Simulation summary

Crystal; Symmetry; Case; Theory; Remark; Result; lab value
Ru₂GaP; P4/mmm; -; DFT (r2SCAN); -; ΔH_f -0.40 eV atom⁻¹; -
Au4Zn; I4/mmm; -; DFT-PBEsol; -; bulk modulus K 163 GPa; -
Sn2GeSi; C2; -1.2% uniaxial strain along [100]; GFN1-xTB (tight binding); without LO-TO splitting; highest Γ-point phonon frequency 461 1/cm; -
InAl₂SbAs₂; Immm; -; hybrid DFT (HSE06); without LO-TO splitting; highest Γ-point phonon frequency 259 1/cm; -
WTiSi₃C₅; P3m1; under uniaxial strain of -2.4% in the [112̄0] direction; DFT-PBEsol; doubtful: the cells may differ in a second way, such as a distortion that only some of them made, so their differences needn't come from the stated change; "DOS within ~0.2 eV of E_F 0.250 states/eV per atom; strain energy E_s 3.415 meV/atom; uniaxial stress σ (positive in tension) -7.018 GPa"; -
NbTa3; Immm; at 8 GPa; BLYP; -; V/N 18.1 A^3/atom; -
Ag₁₀PtAu; Fmmm; -1.5% (100) biaxial strain; DFT-PBEsol; -; frequency of the lowest Γ-point optical mode (negative values denote imaginary frequencies) 50.57 1/cm; -
Cd₅ZnSSe₅; R3; -0.5% (0001) biaxial strain; DFT-PBEsol; -; "strain energy E_s 0.383 meV/atom; average in-plane normal stress (+ tensile, − compressive) -0.464 GPa"; -
TaNiTi₂; P4/mmm; -; hybrid DFT (HSE06); -; V/N 15.5 A^3/atom; -
ordered Cd₀.₅Zn₀.₅Se₀.₅Te₀.₅; I2₁2₁2₁; at 6 GPa; DFT (r2SCAN); -; calculated min. direct gap 1.394 eV; -
Ni₃PtN; Pm3̄m; -; DFT-PBEsol; without LO-TO splitting; highest Γ-point phonon frequency 450 1/cm; -
ZnN6; C2; -; PET-OMat-S (machine-learned potential); -; "Hill shear modulus 5.75 GPa; Young's modulus E in the Hill approximation 15.05 GPa; Hill-averaged Poisson ratio 0.308; speed of sound (longitudinal, polycrystalline) 3.006 km/s; polycrystalline transverse sound velocity 1.583 km/s; elastic Debye temperature θ_D 211.6 K"; -
tungsten triselenide (WSe₃); Pm3̄m; +1.6% (001) biaxial strain; vdW-DF-cx; "doubtful: the k-mesh, or the interpolation on it, may be too coarse; without LO-TO splitting"; highest Γ-point phonon frequency 248 1/cm; -
cadmium oxide (CdO); Pm3̄n; -; PET-OMAD-S (machine-learned potential); -; "speed of sound (longitudinal, polycrystalline) 4.316 km/s; polycrystalline transverse sound velocity 1.489 km/s; elastic Debye temperature θ_D 186.0 K"; CdO (cubic, Fm-3m): Debye temperature = 415 K
YInW₂O₈; P3̄m1; -; DFT (LDA); doubtful: it includes the strain energy of another functional's geometry; ΔH_f -2.54 eV atom⁻¹; -
Mg₃Pt₂PdGa₃; P6̄2m; -; AM05; -; ΔH_f -0.63 eV atom⁻¹; -